{"compound": "SiH4* + F* -> SiH3* + HF* on Si/Ti-terminated Ti5Si3 (0001)", "method": "r2SCAN+rVV10//rev-vdW-DF2", "remark": "not checked against measurements; run without spin, with rev-vdW-DF2's change with spin added; the program warned about an electronic state", "ΔEr (each adsorbed species calculated separately) [eV]": 2.52}